Computed values

Q: What does PBEsol on HSE06 geometries give for a Ga-for-Zr substitution next to a F-for-O substitution (GaZr–FO) in monoclinic ZrO<sub>2</sub> (space group P2<sub>1</sub>/c) (charge +1, spin 1/2, on the O site with 3 Zr at a mean 2.09 Å, about C1 symmetry, nucleus: Zr with 7 O at 2.04 to 2.33 Å, 2.33 Å from the atom with the most spin) (remark: a lower, rearranged state exists; the isotropic part lacks core polarization)?
A: The axial hyperfine parameter b of ⁹¹Zr (defined by A∥ = a + 2b) is 0.18 MHz.

Task: estimate the HSE06 result for a Ga-for-Hf substitution next to a F-for-O substitution (GaHf–FO) in Hf1 O4 Zr1 (space group Pc) (polar orthorhombic phase, Hf and Zr in alternate (001) planes, charge +1, spin 1/2, on the O site with 2 Hf and 1 Zr at a mean 2.11 Å, about C1 symmetry, nucleus: Zr with 7 O at 2.02 to 2.37 Å, 2.37 Å from the atom with the most spin) (remark: a lower, rearranged state exists; the isotropic part lacks core polarization).
Answer: axial hyperfine parameter b of ⁹¹Zr (defined by A∥ = a + 2b) 0.33 MHz